Computed values

r²SCAN with HSE06 band edges run on CuBSe2 (Pna2_1), selenium self-interstitial, in the growth that favours it most (remark: further charges may be stable) finished: formation energy with Fermi level at valence band top (charge 0) = 3.44 eV, formation energy with Fermi level at valence band top (charge -1) = 5.74 eV, formation energy with Fermi level at valence band top (charge -2) = 7.30 eV